PBEsol run on α-cristobalite SiO2(101) surface with 4.9 single silanol groups per nm², band of the O-H stretch of weakly hydrogen-bonded OH bonded to Ru and Si (one mode per cell) at the reacting site after the step Ru(chd)(CO)3 → Ru(chd)(CO)2* + CO (chd = 1,3-cyclohexadiene), 1.6 nm² cell (remark: not checked against measurements; the product may have lower forms) finished: infrared intensity (per cell, field normal to the surface) = 1.2 km/mol